## GdWO4Br in P-1
PBE+U results
magnetic moment: 1.0 μB/atom

## monoclinic WMoSi4 in P2, (001) plane strained biaxially by -1.5%
PET-OMat-S (machine-learned potential) results
ΔE vs. the undeformed cell: 7.006 meV per atom
mean in-plane normal stress in the tension-positive convention: -5.664 GPa

## rhombohedral Ga6AlP3As4 in R3m, -1.5% axial strain in the [11-20] direction
PBEsol results
mean atomic volume: 21 A^3/atom

## KLaRu2O6 in Amm2, +3.6% biaxial strain in the (001) plane, other dimensions held
MACE-MPA-0 (machine-learned potential) results
ΔE vs. the undeformed cell: 34.55 meV per atom
mean in-plane normal stress in the tension-positive convention: 11.33 GPa

## CrWB2 in Amm2, -1.2% biaxial strain in the (100) plane
LDA results
longest center-to-vertex distance in the B coordination polyhedron: 1.794 Å
strain along the (100) plane normal: 0.821 %

## tetragonal BaCaCr2O6 in P4/mmm, ferromagnetic (001) planes stacked antiferromagnetically
r²SCAN+rVV10 results
near-Fermi-level density of states (DOS, window half-width ≈ 0.2 eV): 0.598 states/eV per atom
maximum local spin moment: 1.928 Bohr magnetons

## Mg2AsCl in P3m1, +1.2% biaxial strain in the (0001) plane
GW (G0W0 from LDA) results
calculated VBM–CBM gap: 2.0 eV

## TlNaI2 in P4/mmm
LDA results
mean atomic volume: 32 A^3/atom

## rhombohedral Mn2Ag4GaSn in R-3m
PET-OMat-S (machine-learned potential) results
remark: without LO-TO splitting
highest Γ-point phonon frequency: 164 cm-1

## monoclinic Mg2GeSnO6 in Cc
LDA results
calculated minimum direct band gap: 2.194 eV

## monoclinic HgZn3S2Se2 in Cm
Stillinger-Weber (force field) results
remark: without LO-TO splitting
highest Γ-point phonon frequency: 440 cm-1

## rhombohedral MnCoS2 in R-3m
WC results
magnetic moment: 1.1 μB/atom